Q: What does ωB97X-D3(BJ) give for gaseous PMe2(SiMe3) (name: dimethyl(trimethylsilyl)phosphine)?
A: The P-C distance (center to ligand) is 1.850 Å, the P-Si distance is 2.242 Å, the C-P-C angle is 100 degrees and the C-P-Si angle is 100 degrees.